First-principles data

Task: estimate the r²SCAN result for GaEuRb2Si4O12 (C2/c).
Answer: electron DOS effective mass 22 m_e, conduction band effective density of states Nc at 300 K 2.6e+21 cm⁻³, energy separation to the next conduction band of the same spin 0.00 eV, absolute energy difference between the majority- and minority-spin conduction band edges 3.63 eV, density of states effective mass of holes 17 m_e and effective DOS Nv (T = 300 K) 1.7e+21 cm⁻³

Task: estimate the r2SCAN+rVV10 result for UEr2Sr3As6 (C2/m).
Answer: electron DOS effective mass 13 m_e, conduction band effective density of states Nc at 300 K 1.2e+21 cm⁻³, CB1–CB2 separation 0.17 eV, effective mass (holes) 1.4 m_e, density of states effective mass of holes 3.7 m_e and effective DOS Nv (T = 300 K) 1.8e+20 cm⁻³

Q: What does r2SCAN+rVV10 give for ZnCaPBr (R-3m)?
A: The electron DOS effective mass is 1.0 m_e, the conduction band effective density of states Nc at 300 K is 2.6e+19 cm⁻³, the CB1–CB2 separation is 0.53 eV, the effective mass (holes) is 0.79 m_e, the density of states effective mass of holes is 2.1 m_e and the effective DOS Nv (T = 300 K) is 7.4e+19 cm⁻³.

Task: estimate the r2SCAN+rVV10 result for C32H22CuF2N6S4 (C2/m).
Answer: electron DOS effective mass 8.2 m_e, conduction band effective density of states Nc at 300 K 5.9e+20 cm⁻³, energy separation to the next conduction band of the same spin 0.53 eV, absolute energy difference between the majority- and minority-spin conduction band edges 0.54 eV, density of states effective mass of holes 9.2 m_e and effective DOS Nv (T = 300 K) 7e+20 cm⁻³

Task: estimate the r2SCAN+rVV10 result for Sr4AsBr5 (C2/m).
Answer: electron DOS effective mass 0.89 m_e, conduction band effective density of states Nc at 300 K 2.1e+19 cm⁻³, CB1–CB2 separation 0.36 eV, effective mass (holes) 1.1 m_e, density of states effective mass of holes 2.2 m_e and effective DOS Nv (T = 300 K) 8.1e+19 cm⁻³

Task: estimate the r²SCAN result for CsKNp2O7 (P4/mmm).
Answer: electron DOS effective mass 11 m_e, conduction band effective density of states Nc at 300 K 9.7e+20 cm⁻³, energy separation to the next conduction band of the same spin 0.00 eV, density of states effective mass of holes 47 m_e, effective DOS Nv (T = 300 K) 8e+21 cm⁻³ and energy separation to the next valence band of the same spin 0.00 eV

Task: estimate the r2SCAN+U+rVV10 result for PdMnTlCl6 (P1).
Answer: electron DOS effective mass 4.1 m_e, conduction band effective density of states Nc at 300 K 2.1e+20 cm⁻³, energy separation to the next conduction band of the same spin 1.17 eV, absolute energy difference between the majority- and minority-spin conduction band edges 1.20 eV, effective mass (holes) 3.9 m_e and density of states effective mass of holes 2.2 m_e

Task: estimate the r²SCAN result for Zn4BiKO7 (P6_3mc).
Answer: electron DOS effective mass 0.11 m_e, conduction band effective density of states Nc at 300 K 8.9e+17 cm⁻³, CB1–CB2 separation 1.28 eV, effective mass (holes) 3.0 m_e, density of states effective mass of holes 9.0 m_e and effective DOS Nv (T = 300 K) 6.7e+20 cm⁻³

Q: What does r²SCAN give for thoreaulite (Ta2SnO6)?
A: The electron DOS effective mass is 8.1 m_e, the conduction band effective density of states Nc at 300 K is 5.8e+20 cm⁻³, the CB1–CB2 separation is 0.11 eV, the effective mass (holes) is 1.2 m_e, the density of states effective mass of holes is 2.2 m_e and the effective DOS Nv (T = 300 K) is 8e+19 cm⁻³.

Q: What does r2SCAN+rVV10 give for Sn5Tl4S12 (P-1)?
A: The electron DOS effective mass is 1.2 m_e, the conduction band effective density of states Nc at 300 K is 3.3e+19 cm⁻³, the CB1–CB2 separation is 0.05 eV, the effective mass (holes) is 2.4 m_e, the density of states effective mass of holes is 2.2 m_e and the effective DOS Nv (T = 300 K) is 8.1e+19 cm⁻³.

Q: What does r2SCAN+rVV10 give for TlLaIn2Cl6 (R3)?
A: The electron DOS effective mass is 5.3 m_e, the conduction band effective density of states Nc at 300 K is 3.1e+20 cm⁻³, the CB1–CB2 separation is 0.08 eV, the effective mass (holes) is 2.1 m_e, the density of states effective mass of holes is 1.8 m_e and the effective DOS Nv (T = 300 K) is 6.1e+19 cm⁻³.

Task: estimate the r2SCAN+rVV10 result for HfGaLiBr6 (P-31c).
Answer: electron DOS effective mass 2.1 m_e, conduction band effective density of states Nc at 300 K 7.5e+19 cm⁻³, CB1–CB2 separation 0.21 eV, effective mass (holes) 0.65 m_e, density of states effective mass of holes 0.62 m_e and effective DOS Nv (T = 300 K) 1.2e+19 cm⁻³